DFT results

Crystal, Space group, System, Functional, Remark, Principal ¹³C hyperfine value (smallest in size) [MHz], Principal ¹³C hyperfine value (middle in size) [MHz], Principal ¹³C hyperfine value (largest in size) [MHz], Core-polarization part of the isotropic ¹³C hyperfine coupling [MHz]
3C-SiC, F-43m, "Au on Si's site, 3C polytype, charge -2, spin 1/2, about Cs symmetry, nucleus: C with 4 Si at 1.87 to 1.91 Å, 2.92 Å from the atom with the most spin, mean of 2 alike", HSE06, -, 12.9, 13.0, 21.7, -2.87
cubic diamond (C), -, "substitutional Li (Li_C), charge +1, spin 1, about C3v symmetry, nucleus: C with 4 C at 1.52 to 1.56 Å and 1 Li at 2.06 Å, 1.52 Å from the atom with the most spin, mean of 3 alike", HSE06, may be spin-contaminated, -4.44, -8.20, -8.81, 0.12